Calculated properties

- GaN in F-43m, stretched along [100], otherwise unconstrained: GGA-PBEsol (remark: not checked against measurements; in r2SCAN an instability sets in before the peak) ε_eng at peak tensile stress 40 %
- AlSb in F-43m, stretched along [111], otherwise unconstrained: RPBE (remark: not checked against measurements) ε_eng at peak tensile stress 16.5 %